Calculated properties

Cl_ad on the Si-terminated (112) facet of tetragonal MoSi2; detailed balance with unit sticking on RPBE//rev-vdW-DF2 (remark: the same calculation in rev-vdW-DF2 missed its lab check on binding energies); log10 of the desorption rate constant in s⁻¹ (200 °C): -22.2; log10 of the desorption rate constant in s⁻¹ (300 °C): -15.9; log10 of the desorption rate constant in s⁻¹ (400 °C): -11.5
RuCl4 on the Al-terminated (100) surface of RuAl; detailed balance with unit sticking on r2SCAN+rVV10//rev-vdW-DF2 (remark: the same calculation in rev-vdW-DF2 missed its lab check on binding energies; may be bound too weakly, as this method favours another spin); log10 of the desorption rate constant in s⁻¹ (200 °C): -56.1; log10 of the desorption rate constant in s⁻¹ (300 °C): -43.2; log10 of the desorption rate constant in s⁻¹ (400 °C): -34.1
TaI3 on the Al-terminated (110) surface of Al3Ta; detailed balance with unit sticking on RPBE//rev-vdW-DF2 (remark: the same calculation in rev-vdW-DF2 missed its lab check on binding energies); log10 of the desorption rate constant in s⁻¹ (200 °C): -15.4; log10 of the desorption rate constant in s⁻¹ (300 °C): -9.5; log10 of the desorption rate constant in s⁻¹ (400 °C): -5.5
CH2CHOH adsorbate on Co(0001); detailed balance with unit sticking on rev-vdW-DF2 (remark: this method missed its lab check on binding energies); log10 of the desorption rate constant in s⁻¹ (200 °C): 6.0; log10 of the desorption rate constant in s⁻¹ (300 °C): 8.0; log10 of the desorption rate constant in s⁻¹ (400 °C): 9.4
SiH4 on the Si-terminated (111) surface of NiSi2; detailed balance with unit sticking on optB88-vdW//rev-vdW-DF2 (remark: the same calculation in rev-vdW-DF2 missed its lab check on binding energies); log10 of the desorption rate constant in s⁻¹ (200 °C): 11.4; log10 of the desorption rate constant in s⁻¹ (300 °C): 11.7; log10 of the desorption rate constant in s⁻¹ (400 °C): 11.9
BH2N(CH3)2 adsorbed on W(110); detailed balance with unit sticking on r2SCAN+rVV10//rev-vdW-DF2 (remark: the same calculation in rev-vdW-DF2 missed its lab check on binding energies); log10 of the desorption rate constant in s⁻¹ (200 °C): -14.9; log10 of the desorption rate constant in s⁻¹ (300 °C): -9.1; log10 of the desorption rate constant in s⁻¹ (400 °C): -5.1
SiH3Cl adsorbate on Mo(110); detailed balance with unit sticking on RPBE//rev-vdW-DF2 (remark: the same calculation in rev-vdW-DF2 missed its lab check on binding energies; some starts fell apart, so it may be short-lived); log10 of the desorption rate constant in s⁻¹ (200 °C): -3.1; log10 of the desorption rate constant in s⁻¹ (300 °C): 0.3; log10 of the desorption rate constant in s⁻¹ (400 °C): 2.6
adsorbed SiCl2I2 on Si–Ti-terminated C54-TiSi2(131) (lattice constants ordered a < b < c); detailed balance with unit sticking on rev-vdW-DF2 (remark: this method missed its lab check on binding energies; an adsorbate has partly split; some starts fell apart, so it may be short-lived); log10 of the desorption rate constant in s⁻¹ (200 °C): -10.9; log10 of the desorption rate constant in s⁻¹ (300 °C): -6.1; log10 of the desorption rate constant in s⁻¹ (400 °C): -2.8